DFT results

Q: What does LDA (SIESTA, on a learned potential's structure, single-ζ) give for the Σ17(410) Cu GB with C_i at site 3?
A: The specific grain boundary resistance is 0.526 fΩ m².

Q: What does HSE06 (our DFT code, unrelaxed, k points: 2) give for P for Si in plane 1 (site 1, with 1 Co and 3 Si as neighbours) at a contact of amorphous Co0.50Si0.50 on Si, sample 2?
A: The ΔE_seg (bulk reference) is -0.9 eV and the change in electron Schottky barrier height is -0.400 eV.

Task: estimate the r²SCAN result for the Σ19(331) coincidence site lattice (CSL) boundary of Cu.
Answer: grain boundary energy 0.92 J/m2 and GB excess volume 0.262 Å

Q: What does a tunnelling model on HSE06 with spin–orbit coupling give for the antimony impurity occupying silicon site 1 in plane 2, surrounded by 4 Si, at an amorphous Pt0.50Si0.50 contact on silicon (sample 4)?
A: The common logarithm of the specific contact resistance ρc in Ω·cm² is -8.87.

Q: What does HSE06 (VASP, unrelaxed, k points: 2) give for substitutional P on Si site 1 (1 Ti, 1 Ge and 2 Si neighbors) in plane 1 of the amorphous Ti0.50(Si,Ge)0.50/Si0.5Ge0.5 interface (sample 3)?
A: The ΔE_seg (bulk reference) is -1.16 eV and the change in electron Schottky barrier height is -0.215 eV.

Q: What does BEEF-vdW (VASP) give for oxygen on Ir(111), after 30 L of O2 at 400 K?
A: The E_ads of the last O atoms is -0.62 eV and the adsorption energy averaged over all adsorbed O atoms is -1.27 eV.

Q: What does the mean of r2SCAN and BEEF-vdW give for O2 on monolayer palladium supported on platinum (111) with 1/2 monolayer of adsorbed oxygen?
A: The activation energy for O2 dissociation is 1.66 eV, the adsorption energy of dissociatively adsorbed O2 is 0.53 eV and the work function Φ before O2 reaches the surface is 6.39 eV.

Q: What does the mean of r2SCAN and BEEF-vdW give for an oxygen adlayer on Pt(111) with the second metal layer replaced by Au?
A: The O chemisorption energy at 1/4 ML is -0.98 eV, the perpendicular stretch frequency ν⊥ of O adatoms at 1/4 ML is 464 cm-1 and the energy cost of switching the first and second atomic layers with O on the surface is 0.39 eV per atom.